Calculated properties

## CuFeI₄ (I4̄)
r2SCAN results
remark: not the ground state
enthalpy of formation: -0.49 eV atom⁻¹

## ordered Cd₀.₆Hg₀.₄Se₀.₂Te₀.₈ (R3m)
TM results
remark: doubtful: it includes the strain energy of another functional's geometry
enthalpy of formation: -0.24 eV atom⁻¹

## Mo₄C (I4₁/amd)
vdW-DF3-opt2 results
remark: doubtful: it includes the strain energy of another functional's geometry
enthalpy of formation: 0.24 eV atom⁻¹

## NbNi2Mg (P4/mmm)
vdW-DF-cx results
enthalpy of formation: -0.13 eV atom⁻¹

## RhIr₂Al₄ (R3̄m)
r2SCAN results
enthalpy of formation: -0.98 eV atom⁻¹

## In₄N₃As (Pmm2)
PET-OMAD-S (machine-learned potential) results
enthalpy of formation: 0.06 eV atom⁻¹

## YAu₂AgGa₂ (P3̄m1)
PBEsol results
enthalpy of formation: -0.54 eV atom⁻¹

## ZrW2B2 (I4/mmm)
LDA+SOC results
remark: doubtful: it includes the strain energy of another functional's geometry
enthalpy of formation: -0.35 eV atom⁻¹

## ScPd₂Ga (P6₃/mmc)
HSE06 results
enthalpy of formation: -1.00 eV atom⁻¹

## Sn₆Se₅Te (C2/m)
r2SCAN+SOC results
remark: doubtful: it includes the strain energy of another functional's geometry
enthalpy of formation: -0.37 eV atom⁻¹

## W₃Cu (Immm)
PBEsol results
enthalpy of formation: 0.34 eV atom⁻¹

## ordered In₀.₂Al₀.₈As₀.₈Sb₀.₂ (Imm2)
PBEsol results
enthalpy of formation: -0.30 eV atom⁻¹

## NaAsS₂ (Cc)
r2SCAN results
enthalpy of formation: -0.74 eV atom⁻¹

## Ti₂VWN₂ (P4mm)
PBEsol results
enthalpy of formation: -0.64 eV atom⁻¹

## FeCu₂Zn₄ (I4/mmm)
r2SCAN results
enthalpy of formation: 0.09 eV atom⁻¹

## KCdClBr₂ (P2₁/m)
r2SCAN results
enthalpy of formation: -1.60 eV atom⁻¹

## MgMoRu₂ (P4/mmm)
PET-OMat-S (machine-learned potential) results
enthalpy of formation: -0.04 eV atom⁻¹

## BaPtZnGe₂ (I4̄m2)
r2SCAN+SOC results
enthalpy of formation: -0.58 eV atom⁻¹

## Ni₂Co₃ (I4/mmm)
HSE06 results
remark: doubtful: it includes the strain energy of another functional's geometry
enthalpy of formation: -0.04 eV atom⁻¹

## Mg₂Sc₆O (Fm3̄m)
PBEsol results
enthalpy of formation: -0.69 eV atom⁻¹

## ordered In₀.₅Ga₀.₅YN₂ (R3m)
PBEsol results
enthalpy of formation: -0.80 eV atom⁻¹

## BaTiNiAs₂ (I4̄m2)
r2SCAN-L results
enthalpy of formation: -1.00 eV atom⁻¹

## VPdGa (P6̄2m)
PBEsol results
enthalpy of formation: -0.30 eV atom⁻¹

## BiSbTe₃ (C2/m)
MACE-MPA-0+D3(BJ) (machine-learned potential) results
enthalpy of formation: -0.19 eV atom⁻¹

## Cu2ZnSiS2Se2 (Fmm2)
BLYP results
enthalpy of formation: -0.50 eV atom⁻¹

## Li₂SOH₂ (Pmn2₁)
r2SCAN results
enthalpy of formation: -1.23 eV atom⁻¹

## AgCd₂AlS₄ (I4̄2m)
HSE06 results
enthalpy of formation: -0.82 eV atom⁻¹

## Na2MgSiSe4 (I-42m)
LDA+SOC results
enthalpy of formation: -0.95 eV atom⁻¹

## Ba₂AgAs (R3̄m)
r2SCAN results
enthalpy of formation: -0.84 eV atom⁻¹

## Na3AgF3Br (Pm-3m)
PBEsol results
enthalpy of formation: -1.80 eV atom⁻¹

## TaGe2 (Fddd)
PBEsol results
enthalpy of formation: -0.27 eV atom⁻¹

## PdAg (P6̄m2)
RPA@r2SCAN results
enthalpy of formation: -0.07 eV atom⁻¹